Calculated properties

We ran r2SCAN meta-GGA on an O atom (bonded to 1 In, 2 Ga and 1 Zn; 2.85 Å from the defect) at an O vacancy (charge 0; the missing O was bonded to 2 Ga and 1 Zn; nearest metals Ga at 1.4 Å, Ga at 1.5 Å, Zn at 2.8 Å, In at 2.9 Å and In at 3.4 Å) in InGaZnO₄ in the amorphous state (remark: not checked against measurements; a learned potential made the glass; includes a lasting rearrangement of the glass; with the core hole its sign may differ) and found that its initial-state O 1s core-level shift (CLS) from the mean O binding energy in the defect-free film is 0.12 eV and its O 1s binding energy shift in the initial-state approximation, relative to the same atom without the defect is -0.22 eV.
When the OH⁺ + TiO + 2e⁻ fragmentation channel of gas-phase TiO(OH) under electron impact is calculated with B2GP-PLYP-D3(BJ)//ωB97X-D3(BJ) (remark: not checked against measurements), the minimum energy thermochemically required for the reaction at 0 K is 17.49 eV.
When a Zn atom (bonded to 4 O; 3.10 Å from the defect) at interstitial H (charge +1; as a hydroxyl; nearest metals In at 2.3 Å, In at 2.6 Å, In at 2.7 Å, In at 2.7 Å and Ga at 3.0 Å) in amorphous indium gallium zinc oxide with an atomic ratio of In:Ga:Zn = 2:2:1 is calculated with r2SCAN meta-GGA (remark: not checked against measurements; a learned potential made the glass; includes a lasting rearrangement of the glass; without the cell's charged background, about 0.2 eV higher per unit of positive charge; with the core hole its sign may differ), the initial-state Zn 1s core-level shift (CLS) from the mean Zn binding energy in the defect-free film is -0.02 eV and the Zn 1s binding energy shift in the initial-state approximation, relative to the same atom without the defect is -0.01 eV.
We ran r²SCAN+rVV10 on restructured a-Al₂O₃ with F after substituting 2 F for each of 0.9 O atoms per nm² (1.11 nm² supercell) (remark: one patch of a glass that a learned potential made) and found that its highest occupied state of the slab's upper half relative to the vacuum level is -8.79 eV and its lowest unoccupied eigenvalue of the upper half of the slab, aligned to the vacuum level is -3.20 eV.
We ran ωB97M-V//r²SCAN+rVV10 with a CCSD(T) cluster correction on the reaction Cl* + H* → HCl(g) (recombinative desorption) at the two atoms of one dimer (Si-Cl and Si-H) on (001)-(2×1) surface of Si₀.₇₅Ge₀.₂₅ strained to silicon (−1.0%), hydrogen-terminated away from the reaction site (2.36 nm² supercell) (remark: not checked against measurements; one random arrangement of the alloy) and found that its ΔE_rxn (separated products) is 3.02 eV, its energy change of reaction up to the adsorbed products is 2.80 eV and its energy of desorption of the gaseous product is 0.22 eV.
When a Ga atom (with a share of the trapped electrons; neighbours O at 1.86, 1.89 and 1.97 Å; nearest metal Ga at 2.58 Å; 1.31 Å from the defect) at an O vacancy (charge 0; the missing O was bonded to 2 Ga and 1 Zn; nearest metals Ga at 1.3 Å, Ga at 1.3 Å, Zn at 3.0 Å, Zn at 3.0 Å and Zn at 3.5 Å) in amorphous indium gallium zinc oxide with an atomic ratio of In:Ga:Zn = 1:3:6 is calculated with r2SCAN meta-GGA (remark: such values missed their lab check; a learned potential made the glass; includes a lasting rearrangement of the glass), the ⁷¹Ga NMR quadrupolar coupling parameter C_Q is 17.6 MHz and the EFG asymmetry parameter η is 0.48.
We ran HISS + one-dimensional multiphonon theory with HSE06 coupling on Mg on Si's site in alpha-quartz SiO2 (space group P3221) (net spin 1 μB at charge -1 and 0 μB at charge -2) (remark: the carrier changes its orbital on the way; from an extrapolated curve; other routes probably dominate; such values missed their lab check badly, and real capture can be far faster) and found that its direct nonradiative multiphonon hole capture cross section at T = 300 K, initial charge state -2 is 5.2e-21 cm².
We ran rev-vdW-DF2 on CH₄ on Ru(101̄1) and found that its d_max(C-H) within the adsorbate is 1.12 Å.
When an In atom (bonded to 5 O; 3.80 Å from the defect) at interstitial H (charge -1; as H on metal; nearest metals Zn at 1.8 Å, In at 1.8 Å, In at 2.8 Å, Ga at 2.9 Å and In at 3.0 Å) in amorphous indium gallium zinc oxide with an atomic ratio of In:Ga:Zn = 4:1:1 is calculated with HSE06 on r²SCAN geometries (remark: such values missed their lab check, which had only other elements; a learned potential made the glass; usually not the lowest form at this charge), the ¹¹⁵In nuclear quadrupole coupling constant (C_Q) is 332 MHz.
When a regular Si-O bond near the interface of SiO2 on Si0.75Ge0.25(001) strained to Si (0.6 Å into the Si0.75Ge0.25 from interface 1, total charge 0, reaction: Si-O + H2 → Si-H + H-O) is calculated with HISS (remark: one path at one site in one model; the reactants have a lower arrangement; not checked against measurements), the forward barrier height is 2.44 eV and the energy of the final state relative to the initial state is 1.64 eV.
We ran HSE06+rVV10 on r²SCAN+rVV10 geometries on one Co atom on a substrate-free 1H-MoSe₂ single layer with an isolated Se vacancy in the upper atomic plane of Se (at the site where it settles coming from above, 80 atoms per repeat unit of the sheet) and found that its highest occupied level relative to vacuum on the atom side is -5.64 eV and its LUMO energy referenced to vacuum at the atom-bearing face is -4.12 eV.
When the formation of H₂O and SiF(OH)₂(OSiH₃) from H₂O₂ and SiF(OH)₂(SiH₃) in aqueous solution (un-ionized molecules at 1 M in pure water, without explicit solvation) is calculated with ωB97M-V/C-PCM//B3LYP-D4 (remark: checked against only a few measurements), the ΔrG(25 °C) is -546.6 kJ mol⁻¹.
We ran r2SCAN meta-GGA on the asymmetric 48.9° grain boundary (1 -4 0)/(-10 -2 7) (Σ51) in CsCl-type NiAl and found that its excess volume per unit area is 0.41 Å, its nearest-neighbor Al-Al distance (shortest) is 2.49 Å, its nearest-neighbour Al–Ni spacing (minimum) is 2.27 Å and its nearest-neighbor Ni-Ni distance (shortest) is 2.31 Å.
We ran transition-state theory on ωB97M-V//r²SCAN+rVV10 on FC6H4NH2 adsorbed on amorphous HfO2 with 6.7 OH per nm² (1.19 nm² cell) (remark: not checked against measurements; one patch of a glass that a learned potential made) and found that its Arrhenius activation energy of molecular desorption at 250 °C is 1.39 eV, its log10 of the rate coefficient for molecular desorption in s⁻¹ at 150 °C is 1.9, its log10 of the rate coefficient for molecular desorption in s⁻¹ at 250 °C is 5.0, its log10 of the rate coefficient for molecular desorption in s⁻¹ at 350 °C is 7.2 and its log10 of the rate coefficient for molecular desorption in s⁻¹ at 450 °C is 8.7.
We ran rev-vdW-DF2 on the reaction Si(CH3)2(OCH(CH2N(CH3)2)(CH3))* → Si(CH3)(OCH(CH2N(CH3)2)(CH3))* + CH3* on Cu(111) (remark: this method missed its lab check) and found that its activation barrier relative to the adsorbed reactant is 1.09 eV.
When a surface N atom (bonded to 5 Ti, and to Hf of the adsorbate; 0.2 Å above the adsorbate-free surface's top heavy atom) beside intact adsorbed HfBr4 on clean TiN(100) (surface coverage 0.86 nm⁻²) is calculated with r²SCAN on r²SCAN+rVV10 geometries, the Bader charge on N in the ground state is -1.87 e and the Bader charge on core-ionised N, counting the hole's positive charge is -1.55 e.
We ran a collision-limit estimate on ωB97M-V//PBE0-D3(BJ) with Lindemann falloff on the gas-phase reaction Al(N(CH3)2)2(Me-amd) → Al(N(CH3)2)(Me-amd) + N(CH3)2 (Me-amd: N,N'-dimethylacetamidinate) (remark: not checked against measurements) and found that its log10 of the upper limit to the rate constant in s⁻¹ at 300 °C in 100 Pa of N₂ is -16.6.
When the reaction cyclo[C(CH2CH3)(SiH3)CHCHCHCH]* → cyclo[C(CH2CH3)(SiH2)CHCHCHCH]* + H* on Si-terminated CoSi2(111) is calculated with harmonic transition-state theory on rev-vdW-DF2 (remark: this method missed its lab check on barriers), the log10(kf/s⁻¹) at 200 °C is 6.6, the log10(kf/s⁻¹) at 300 °C is 7.1, the log10(kf/s⁻¹) at 400 °C is 7.5, the log10 of the reverse rate coefficient in s⁻¹ per surface site at 300 °C, for unit coverages of the reacting species is -0.8 and the log10 γ at 300 °C, γ = reaction probability per gas-surface collision is -5.3.
When gaseous CoF(NH2) (name: amidofluorocobalt) is calculated with binary-encounter-Bethe (BEB) theory on Hartree-Fock orbitals with an ωB97M-V threshold (remark: not checked against measurements; Hartree-Fock's electronic state may differ from DFT's), the peak total electron-impact ionisation cross-section is 6.36 Å² and the peak position of the electron-impact ionization cross section is 104 eV.
When C₂H₆* dissociation to C₂H₅* + H* on the IrAl(110) surface exposing both Al and Ir is calculated with harmonic transition-state theory on RPBE//rev-vdW-DF2 (remark: the reactant is unbound in this method, so this means little), the log10(kf/s⁻¹) at 200 °C is 2.8, the log10(kf/s⁻¹) at 300 °C is 4.3 and the log10(kf/s⁻¹) at 400 °C is 5.3.
When GaN (wurtzite), Sc content 33.3% of cation sites (ε = +2% (biaxial), (0001) film, Ga₃₂Sc₁₆N₄₈ SQS supercell, collective wurtzite-to-wurtzite inversion via the layered-hexagonal geometry) is calculated with DFT (PBEsol) (remark: the same calculation in r2SCAN+rVV10 missed its lab check; real films switch at far lower fields), the homogeneous-switching coercive field from the path's steepest slope, forward is 17.6 MV/cm and the intrinsic Ec from the steepest slope of the path (backward) is 17.5 MV/cm.
When Tiᵢ in 4H-SiC (M_tot = 2 μ_B at q = +2, M_tot = 3 μ_B at q = +1) is calculated with r2SCAN meta-GGA (remark: from an extrapolated curve; such barriers missed their lab check, and real ones can be far lower), the electron capture barrier Eb (classical, CCD, initial charge state q = +2) is 0.70 eV and the classical hole capture barrier at charge +1 from the configuration coordinate diagram is 0.86 eV.
We ran scalar-relativistic CCSD(T) on an isolated pair of neutral P and Ba atoms (lowest electronic state found, relative to the separate atoms) (remark: not checked against measurements) and found that its interatomic potential at 1.8 Å is 6.126 eV, its interatomic potential at 2 Å is 1.742 eV, its interatomic potential at 2.2 Å is -0.335 eV and its interatomic potential at 2.4 Å is -1.179 eV.
We ran HISS on the F_O defect in a-In-Ga-Zn-O with a cation ratio of In:Ga:Zn = 1:1:4 (O site, original bond lengths 1.84 Å (Ga), 1.99 Å (Zn), 2.18 Å (In), 2.25 Å (Zn)) (remark: a learned potential made the glass; not checked against measurements; one site in one model) and found that its O-vacancy filling reaction energy vs. ½F₂ (q_empty = 0, q_filled = +1, EF at CBM, favorable below zero) is -4.53 eV and its O-vacancy filling reaction energy vs. ½F₂ (q_empty = +2, q_filled = +1, EF at CBM, favorable below zero) is -5.48 eV.